[r²SCAN] osmium monosilicide (#221), isolated 2.97 nm thick (111) slab, thickness 35 atomic layers, two Si-terminated surfaces, T = 300 K, I ∥ [10-1], resolved by atomic-sphere weights: proportion of conductance from surface states in the ballistic limit (weight within 5 Å of the surface exceeding 75%) = 2 %